Calculated properties

crystal & symmetry & system & functional & remark & result & measured \\
\hline
AuCu4Al5 & Cm & - & r²SCAN & - & closest atom–atom distance 2.387 angstrom & - \\
Ni$_{5}$Pt & Pmmm & (110)-oriented surface, d$_{slab}$ = 6.3 Å & PBE & - & calculated VBM–CBM gap 0.00 eV & - \\
ordered GaAs$_{0.5}$Sb$_{0.5}$ & P3m1 & (11$\bar{2}$0)-oriented surface, d$_{slab}$ = 8.4 Å & optB86b-vdW & - & electron affinity χ 4.04 eV & - \\
ClNa & - & - & HSE06@PBE & - & calculated minimum direct band gap 6.310 eV & band gap 9.1 eV \\
hexagonal MoTe$_{2}$ & - & - & rev-vdW-DF2 & - & calculated VBM–CBM gap 0.65 eV & band gap 1.0 eV (2H, bulk, indirect) \\
Hg$_{2}$Te$_{3}$Zn & Imm2 & (010)-oriented surface, d$_{slab}$ = 6.9 Å & PBE+D3 & - & electron affinity χ 3.79 eV & - \\
HfZrN2 & P-3m1 & neutral Hf vacancy (site 2 of 2), 36-atom cell, from the pure elements & MACE-MPA-0 (machine-learned potential) & - & ΔE$_{f}$ 1.91 eV & - \\
B$_{2}$ScTa & Pmn2$_{1}$ & - & PET-OMAD-S (machine-learned potential) & without LO-TO splitting & highest Γ-point phonon frequency 687 1/cm & - \\
NbSe$_{4}$Tl$_{3}$ & I$\bar{4}$3m & - & r²SCAN & - & directional harmonic mean hole mass ⟨1/m$_{h}$*⟩⁻¹ 0.740 m₀ & - \\
Al$_{2}$RhRu & P4/mmm & (110)-oriented surface, d$_{slab}$ = 8.5 Å & PBE & - & average nearest-neighbor distance ⟨d$_{NN}$⟩ 2.563 angstrom; film thickness (nucleus to nucleus) 6.385 angstrom; closest atom–atom distance 2.516 angstrom & - \\
TaNb2 & Fmmm & - & PET-OMat-S (machine-learned potential) & - & bulk modulus 173 GPa & - \\
CdSiBi2 & I-42d & (110) surface, 9.2 Å film & r²SCAN & - & ionization potential (IP) 4.37 eV & - \\